First-principles data

1. α-quartz silica, (N_O–F_i) defect complex, net spin moment: 1 μB for charge -1, 0 μB for charge -2: HISS (remark: it has rearranged away from the named sites; the pair isn't bound at some charges; one vibration describes it poorly; such values missed their lab check) Huang Rhys factor (charge -1, from the geometry of charge -2) 54, effective phonon energy (charge -1, along the -1/-2 configuration coordinate) 26 meV, Huang Rhys factor (charge -2, from the geometry of charge -1) 74, effective phonon energy (charge -2, along the -1/-2 configuration coordinate) 31 meV, emission width at 0 K (electron capture at charge -1) 0.51 eV, emission width at 0 K (hole capture at charge -2) 0.48 eV